Simulation summary

Within HSE06 on r2SCAN geometries, a Zn atom (neighbours O at 2.00, 2.01, 2.03, 2.03 and 2.17 Å; nearest metal In at 3.04 Å; 2.41 Å from the defect) at interstitial H (charge +1; as a hydroxyl; nearest metals Zn at 2.3 Å, Zn at 2.4 Å, Zn at 2.5 Å, In at 2.5 Å and In at 2.7 Å) in amorphous-phase InGaZnO<sub>4</sub> (remark: such values missed their lab check; a learned potential made the glass) is found to have a quadrupole coupling C_Q of ⁶⁷Zn of 11.1 MHz and a field-gradient asymmetry η of 0.88. Within transition-state theory on HSE06-D3(BJ)//r2SCAN+rVV10, tricarbonyl(trimethylenemethane)ruthenium adsorbed on a full inhibitor layer of butylphosphonic acid (bound by BuPO3H2 + OH* → PC4H10O3* + H2O; 0.7 per nm²) on methylated a-SiO<sub>2</sub> slab modeling SiOCH, bearing 2.8 Si-CH<sub>3</sub> groups and 1.4 OH groups per nm² (1.45 nm² surface unit cell, gas-phase pressure of 10 Pa) (remark: not checked against measurements; one patch of a glass that a learned potential made; the slab may have a lower form; with estimated vibrations) is found to have a log10 of the equilibrium fractional coverage by the intact molecule, ignoring reactions (250 °C) of -8.1.